Simulation summary

- gas-phase dissociative ionization e⁻ + thd → (CH3)3CCCHC(O)C(CH3)3⁺ + O + 2 e⁻, parent molecule: the neutral radical of the 2,2,6,6-tetramethyl-3,5-heptanedionato ligand: PBE0-D3(BJ)//ωB97X-D3(BJ) (remark: not checked against measurements) thermochemical reaction threshold ΔE(0 K) 12.22 eV
- sinoite (disilicon dinitride oxide), complex of a N-site vacancy and O on the N site, charge -1, spin 1/2, about C1 symmetry, nucleus: N with 3 Si at 1.69 to 1.88 Å, 1.88 Å from the atom with the most spin: HSE ¹⁴N A-tensor eigenvalue of smallest magnitude 59.8 MHz, intermediate-magnitude principal value of the ¹⁴N hyperfine tensor 60.0 MHz, principal ¹⁴N hyperfine coupling constant of largest magnitude 67.7 MHz, part of the ¹⁴N hyperfine constant a_iso due to core-electron spin polarization -1.36 MHz
- the gas-phase reaction Rh(MeCp)(chd) → Rh(chd) + MeCp, chd: 1,3-cyclohexadiene: a collision-limit estimate on ωB97M-V//PBE0-D3(BJ) (remark: not checked against measurements; unsure, as CCSD(T) disagrees; a structure keeps a stray imaginary mode) upper bound on log10(k∞/s⁻¹) at 200 °C -26.0, upper bound on log10(k∞/s⁻¹) at 300 °C -17.8, upper bound on log10(k∞/s⁻¹) at 400 °C -12.0
- InGaZnO₄ in the amorphous phase, H atom (of a hydroxyl; nearest O at 1.021 and 1.58 Å; its O has Ga at 1.88 Å (which has 4 O), Zn at 2.28 Å (5 O), In at 2.31 Å (3 O)) at interstitial H (charge -1; as a hydroxyl; nearest metals Ga at 2.3 Å, Ga at 2.5 Å, Zn at 2.8 Å, In at 2.9 Å and In at 3.0 Å): HSE06 on r²SCAN geometries (remark: such values missed their lab check, which had only other elements; a learned potential made the glass; it may ionize in a larger cell; metals trap two of the electrons, and in HSE06 such forms are almost never as stable as charge +1; includes a lasting rearrangement of the glass) ²H QCC (C_Q) 0.149 MHz, asymmetry parameter of the nuclear quadrupole interaction 0.03
- reaction of Ti(CH₃)Cl₃ with SiH₄ to form Ti(SiH₃)Cl₃ and CH₄ in the gas phase: transition-state theory with Eckart tunneling on CCSD(T)//ωB97X-D3(BJ) (remark: not checked against measurements; its basis overbinds saddles with such heavy atoms, so the barrier is probably too low) log₁₀[k∞(100 °C)/(cm³ molec⁻¹ s⁻¹)] -29.5, log₁₀[k∞(200 °C)/(cm³ molec⁻¹ s⁻¹)] -26.1, log₁₀[k∞(300 °C)/(cm³ molec⁻¹ s⁻¹)] -23.8, log₁₀[k∞(400 °C)/(cm³ molec⁻¹ s⁻¹)] -22.1
- Br atom transfer from adsorbed SiBrI₃ to the Si-terminated Mo₃Si(110) surface, leaving SiI₃*: harmonic transition-state theory on optB88-vdW//rev-vdW-DF2 (remark: the same calculation in rev-vdW-DF2 missed its lab check on barriers; it probably has a faster way to split; no saddle was found on the path) decadic logarithm of the forward rate coefficient in s⁻¹ at 200 °C 8.9, decadic logarithm of the forward rate coefficient in s⁻¹ at 300 °C 9.8, decadic logarithm of the forward rate coefficient in s⁻¹ at 400 °C 10.4, log₁₀(k_−1/s⁻¹), reverse step, per site with θ = 1 for each reacting adsorbate, T = 300 °C 6.0, log10 of the reactive uptake coefficient per gas-surface collision at T = 300 °C 0.0
- AuAl (space group P2₁/m, No. 11): r²SCAN+SOC (remark: not checked against measurements) ballistic conductance per unit area across the (111) plane 0.530 ×10¹⁵ S/m², ⟨G/A⟩ in the ballistic limit, averaged over all plane normals 0.539 ×10¹⁵ S/m²
- an isolated pair of neutral Si and Xe atoms, lowest electronic state found, head-on collision, by centre-of-mass energy: scalar-relativistic r²SCAN (remark: not checked against measurements) r_min at 1000 eV 0.565 angstrom, r_min at 3000 eV 0.3781 angstrom